Calculated properties

[HSE06] tetragonal Cs2Se [P4/mmm]: calculated electronic band gap = 1.42 eV
[PBE] tetragonal CsPdP [P4/nmm]: ΔHf = -0.45 eV/atom